DFT results

Calculations on Y2Ga2AlInN6 (P1) with LDA yield a density of 5.649 g/cm³, a mean distance to the nearest neighbour of 1.974 Å, a lattice constant a of 5.237 Å, a lattice constant b of 5.915 Å, a lattice constant c of 5.934 Å and a mean distance from Al to its 4 nearest neighbours of 1.872 Å.
With PBE, we obtain for Cs2K2Ag2SbBi (Pm) a density of 4.523 g/cm³, a mean distance to the nearest neighbour of 3.270 Å, a lattice constant a of 7.060 Å, a lattice constant b of 6.794 Å, a lattice constant c of 7.090 Å and a β of the conventional cell of 106.0 °.
Calculations on Sn4Ge8Se3STe8 (P3m1) with PBE yield a density of 5.746 g/cm³, a mean distance to the nearest neighbour of 2.826 Å, a lattice constant a of 8.452 Å, a lattice constant c of 10.96 Å, a mean distance from Se to its 6 nearest neighbours of 2.999 Å and a mean distance from S to its 6 nearest neighbours of 2.971 Å.
Calculations on In2Ga4P3As3 (Cm) with PBE yield a density of 4.768 g/cm³, a mean distance to the nearest neighbour of 2.451 Å, a lattice constant a of 7.048 Å, a lattice constant b of 12.20 Å, a lattice constant c of 6.691 Å and a β of the conventional cell of 90.00 °.